Q: What does HSE06 give for a Ga vacancy with added H near the interface of amorphous SiO2 on amorphous InGaZnO4 (model 2) (a-InGaZnO4 side of interface 1, d = 2.4 Å) (remark: one site in one model; a metastable level; the defect moves or rebonds away from this site; includes a wider rearrangement of the stack; this method missed its lab check)?
A: The (+1/0) charge transition level above the VBM of amorphous InGaZnO4 is 1.36 eV.

Task: estimate the HSE06 result for V_O–N complex near the a-Al2O3/a-InGaZnO4 interface (a-Al2O3 side of interface 1, d = 2.0 Å) (remark: one site in one model; includes a wider rearrangement of the stack; this method missed its lab check).
Answer: (+3/+2) charge transition level above the VBM of amorphous InGaZnO4 1.51 eV